We ran HISS on interstitial H next to interstitial O in α-quartz SiO2 in P3221 (net spin 1 μB at charge 0 and 0 μB at charge -1, in a metastable form at charge -1) (remark: such values missed their lab check) and found that its Eem for electron capture at q = 0 (vertical, if radiative) is 2.40 eV, its vertical absorption energy for exciting an electron from the defect at charge -1 to the conduction band is 7.39 eV, its vertical emission energy for radiative hole capture at charge state -1 is 1.59 eV and its vertical photoionization energy for hole emission from charge state 0 is 6.57 eV.
We ran r²SCAN on a fluorine interstitial defect next to a hydrogen interstitial defect in monoclinic hafnia in P2₁/c, no. 14 (net spin 1 μB at charge -1 and 0 μB at charge -2, in a metastable form at charge -2) (remark: one charge is never the lowest (negative U); the pair isn't bound at some charges; one charge would lose its carrier to a band; the host also self-traps holes; such energies were too low in their lab check) and found that its vertical emission energy for radiative hole capture at charge state -2 is 4.39 eV.
When interstitial Si in beta-Si3N4 in P63/m (net spin 1 μB at charge +1 and 0 μB at charge 0) is calculated with r²SCAN (remark: the spin is unsure; such energies were too low in their lab check), the Eem for electron capture at q = +1 (vertical, if radiative) is 1.23 eV, the vertical absorption energy for exciting an electron from the defect at charge 0 to the conduction band is 3.13 eV, the vertical emission energy for radiative hole capture at charge state 0 is 1.85 eV and the vertical photoionization energy for hole emission from charge state +1 is 3.76 eV.
We ran HSE06 on a vacancy of C next to a vacancy of C in 4H-SiC in P63mc (on the hexagonal site of C and the quasi-cubic site of C, net spin 1 μB at charge +3 and 0 μB at charge +2) (remark: the pair isn't bound at some charges; such energies were too low in their lab check) and found that its Eem for electron capture at q = +3 (vertical, if radiative) is 2.09 eV and its vertical photoionization energy for hole emission from charge state +3 is 1.05 eV.
When Al on Si's site next to a vacancy of Si in diamond cubic Si in Fd-3m (net spin 1 μB at charge 0 and 2 μB at charge -1) is calculated with HISS (remark: the spin is unsure; such values missed their lab check), the Eem for electron capture at q = 0 (vertical, if radiative) is 0.56 eV, the vertical absorption energy for exciting an electron from the defect at charge -1 to the conduction band is 0.95 eV, the vertical emission energy for radiative hole capture at charge state -1 is 0.47 eV and the vertical photoionization energy for hole emission from charge state 0 is 0.86 eV.
When interstitial Ga in wurtzite GaN in P63mc (net spin 0 μB at charge +3 and 1 μB at charge +2) is calculated with HISS (remark: such values missed their lab check), the Eem for electron capture at q = +3 (vertical, if radiative) is 0.76 eV, the vertical absorption energy for exciting an electron from the defect at charge +2 to the conduction band is 2.56 eV, the vertical emission energy for radiative hole capture at charge state +2 is 1.50 eV and the vertical photoionization energy for hole emission from charge state +3 is 3.30 eV.